r2SCAN+rVV10 gives the reaction Si-O + HF → Si-F + H-O of one molecule with one Si-O bond in a-SiOCN containing 11 at.% H (Si40O40N18C10H14 cell) (at one 1.66 Å bond picked as typical, with the attacked Si bonded to 2 O, 1 N and 1 C, and the leaving O to 2 Si at an angle of 120° to the bond, at the transition state) (remark: the glass is a bond-switching model; the attacked bond doesn't fully break) a Bader charge on the attacked Si atom of 3.08 e, a Bader charge of the leaving oxygen of -1.57 e, a Bader charge of the molecule-derived F of -0.80 e and a net Bader charge on the transferring H of 0.68 e.